TiYN₂ (R3̄m), on the lattice of YHfN2; HSE06; theoretical band-gap energy: 0.00 eV
AlGa7N8 (P3m1); DD-RSH-CAM; theoretical band-gap energy: 4.04 eV
PtSr₂Se (R3̄m), on the lattice of Ba2PtSe; GW (G₀W₀@r2SCAN); theoretical band-gap energy: 1.91 eV
Bi₂Y₂GdLa (C2/m); HISS; theoretical band-gap energy: 0.00 eV
ZnSrC₂O₆ (R3̄); mBEEF; theoretical band-gap energy: 4.73 eV
ZnIn2SnO6 (R3), -2.4% uniaxial strain along [0001]; r2SCAN0 (remark: doubtful: the step to a band edge, which was taken from another method's bands, may not hold here); theoretical band-gap energy: 4.09 eV
Ge₅Si (I4̄m2), +0.8% biaxial strain in the (001) plane; PBEsol; theoretical band-gap energy: 0.26 eV
In₂RuFeSc₂ (Amm2); PBEsol; theoretical band-gap energy: 0.00 eV